Calculated properties

Calculations on ordered CsTlI1.5Cl1.5 [No. 160] with SevenNet-l3i5 (machine-learned potential) yield a mean atomic volume of 43 Å^3/atom.

With RPBE, we obtain for Ag7Mg [No. 187] (cell parameters taken from Li7Mg) a D(E) averaged from about 0.2 eV below to about 0.2 eV above E_F of 0.345 states/eV per atom.

With r2SCAN meta-GGA, we obtain for CaO4Te [No. 63] an E_form of -1.8 eV/atom.

Calculations on a 2D sheet of Se4SnV (+0.75% in-plane biaxial strain) with PW91 yield a total magnetic moment per atom of 0.2 μ_B/atom.

As measured, CaMgC2O6 (R-3) has a = 4.83, c = 16 Å (dolomite, approximate value) and a density of 2.8 g/cm³ (dolomite, average for mineral). Calculations on dolomite CaMgC2O6 [R-3] with r2SCAN meta-GGA yield a lattice parameter a of 4.817 Å, a unit-cell parameter c of 15.90 Å, a density ρ of 2.875 g/cc and a ⟨d_NN⟩ of 1.478 Å.

Calculations on ordered AlP0.25As0.75 [No. 115] with DFT (PBEsol) yield a compression modulus of 76 GPa.

Calculations on B2CdI8 [No. 164] with vdW-DF yield a hole eff. mass (directional harmonic avg.) of 1.107 m₀.

Calculations on ZrTiS4 [P-3m1] (+1.8% shear strain between [0001] and [1-100]) with PBE+D3(BJ) yield a ⟨d_NN⟩ of 2.487 Å, a shortest Ti–X distance (X in the first shell) of 2.442 Å and a distance from Ti to its farthest first-shell neighbor of 2.445 Å.

Calculations on LaZn2 [No. 74] (-0.8% isotropic strain within the (001) plane) with r2SCAN meta-GGA yield a D(E) averaged from about 0.2 eV below to about 0.2 eV above E_F of 0.828 states/eV per atom, a ΔE vs. the undeformed cell of 0.836 meV per atom and a ⟨σ_∥⟩ (tension positive) of -0.591 GPa.

Calculations on MnNi2Zn [Pmmm] with PET-OMat-S (machine-learned potential) yield a mean atomic volume of 12 Å^3/atom.

Calculations on ordered Cd0.5Hg0.5Te [No. 160] (uniaxial strain ε = -1.5% along [1-100]) with PET-OMat-S (machine-learned potential) yield a mean atomic volume of 36 Å^3/atom.

With r2SCAN meta-GGA, we obtain for HfSi3O8 [P3m1] an E_form of -3.1 eV/atom.